Calculated properties

At the r2SCAN+rVV10 level, Ag3NpBr8 (R-3m) shows a formation energy of -0.90 eV per atom.